Computed values

Within PET-OMat-S (machine-learned potential), rhombohedral Li2SiSeO6 (R3, no. 146) (constrained to the Li2SiTeO6 lattice) is found to have an elastic stiffness coefficient c44 of 11.12 GPa and a VRH Poisson's ratio of 0.231.
In experiments on FeSi2 (P4/mmm), the formation enthalpy is -77.8 kJ/mol, or -0.269 eV/atom (tetragonal). FeSi2 (P4/mmm) was studied in DFT (PBEsol), where its E_form equals -0.49 eV atom⁻¹.
Within PBEsol+SOC, cubic ReRuFeAl (F-43m, no. 216) is found to have a density of states within about 0.2 eV of the Fermi energy of 0.955 states/eV per atom, a largest on-site spin moment of 1.430 Bohr magnetons and a largest absolute orbital contribution to an atom's magnetic moment of 0.080 Bohr magnetons.
Within LAK, NiPdSi2 (Pmc21) is found to have an E_form of -0.30 eV atom⁻¹.
Within DFT (r2SCAN), tetragonal Zr2PdCu (P4/mmm, no. 123) (ε = +2% along [110], all other strain components zero) is found to have a density of states within about 0.2 eV of the Fermi energy of 1.054 states/eV per atom, an average v_F of 3.265 10⁵ m/s, an E_strained − E_unstrained of 3.872 meV atom⁻¹ and a longitudinal stress in uniaxial tension (+) or compression (−) of 3.476 GPa.
Within PET-OMat-S (machine-learned potential), SbAsTe3 (P21/m) is found to have a V/N of 33.2 Å³ per atom.
Within DFT (r2SCAN), hexagonal Ni3In (ε = -2.4% along [0001], all other strain components zero) is found to have a magnetic moment per atom of 0.20 μB/atom.
monoclinic Sn3Pb5O8 (Cm, no. 8) was studied in mBEEF (remark: doubtful: it includes the strain energy of another functional's geometry), where its E_form equals -1.25 eV atom⁻¹.
tetragonal V4WIn3 (P4/mmm, no. 123) was studied in DFT (PBEsol), where its E_form equals 0.17 eV atom⁻¹.
hexagonal MgZrS2 (P6_3/mmc, no. 194) was studied in SCAN, where its m_e* equals 0.57 mₑ.
Measurements on Mn3Ge (hexagonal, P63/mmc) find an ordered moment of 2 μB (for Mn, neutron diffraction). cubic Heusler Mn3Ge (Fm-3m, no. 225) was studied in MN15-L, where its density of states within about 0.2 eV of the Fermi energy equals 0.770 states/eV per atom, its average v_F equals 3.708 10⁵ m/s, its spin polarisation near the Fermi level equals -43.89 % and its largest on-site spin moment equals 3.331 Bohr magnetons.
Within rVV10, C12H14N4O6Zn (P-1) is found to have a m_e* of 1.88 mₑ.